ordered Ta0.5Nb0.5N in Pm, +1% uniaxial strain along [100]
functional: r²SCAN
longest distance from Nb to its first shell of neighbours: 2.193 Å
mean transverse strain: -0.246 %

HfTaNb2N4 in Pmm2, -1% biaxial strain in the (001) plane
functional: LDA
longest distance from Nb to its first shell of neighbours: 2.205 Å
strain normal to the (001) plane: 0.692 %